formula  system  method  Wiberg bond order between scandium and the coordinating oxygen of the ligand  Wiberg bond order from Sc to the ligand's OH  lowest Sc–OH2 Wiberg bond index  maximum scandium–water bond order (Wiberg)
[Sc(HO2)(H2O)5]2+ in water  distorted pentagonal bipyramidal, singlet, ligand bound by 1 O and 1 OH, protonated at coordinated O; ligand, in any protonation state: peroxide  ωB97M-V/SMD//B3LYP-D4 with no outer waters  0.63  0.30  0.30  0.36